Calculated properties

Crystal	Space group	System	Method	Remark	Substitution energy [eV]
hexagonal Zr4GaN2S	P-6m2, #187	Bi incorporated on the Zr sublattice (site 2 of 2), 1 out of 16	DFT-HSE06	doubtful	3.68
cubic MnNi3Se4	P-43m, #215	S incorporated on the Se sublattice, 1 out of 16	DFT-r2SCAN	-	-0.42
orthorhombic Ag2HgSnSe2Te2	Fmm2, #42	Bi incorporated on the Hg sublattice, 1 out of 4	r2SCAN+rVV10	doubtful: it includes the strain energy of another functional's geometry	0.50
rhombohedral CaScAu4Al2	R-3m, #166	Sn incorporated on the Al sublattice, 1 out of 8	PET-MAD-S 1.6 (machine-learned potential)	-	0.38